Simulation summary

Compound; System; Functional; Remark; Core-level shift (CLS) of Si 2p from its mean binding energy at interior sites of the silicon layer [eV]
SiO2 on Si(001); "Si atom (bonded to 4 O at 1.61 to 1.64 Å; 2.0 Å into the amorphous SiO2 from the interface) in a stack"; r2SCAN ΔSCF on HSE06 geometries; "atoms' shifts narrowly missed their lab check; one small model of the interface; the frozen core made Si's shifts 12% too large in test molecules; includes this model's interface dipole"; 4.35